First-principles data

We ran HISS on interstitial H in amorphous In-Ge oxide (In:Ge = 5:1) (remark: a learned potential made the glass; not checked against measurements; only 5 of 18 sites gave a value; in r2SCAN it would probably ionise first at some sites) and found that its standard deviation over sites of the lowest single-hop barrier, charge -1, from H on metal to a hydroxyl is 0.33 eV.

We ran DD-PBE0 on the F_O defect in a-Ga-Zn-O (Ga/Zn = 1/5) (remark: a learned potential made the glass; not checked against measurements; a lower hop is often missed; one hop doesn't show how mobile it is) and found that its standard deviation over sites of the lowest single-hop barrier for F migration, charge +1 is 0.42 eV.